Computed values

transition-state theory on optB88-vdW//r2SCAN+rVV10 run on amorphous SiO2 with 4.1 OH per nm², Hf(NO3)4 adsorbed, 1.45 nm² cell, gas at 10 Pa (remark: not checked against measurements; one patch of a glass that a learned potential made; the slab has a lower form) finished: log10 of the equilibrium site occupancy (fraction of sites) by the intact molecule at 250 °C, neglecting reactions = -1.3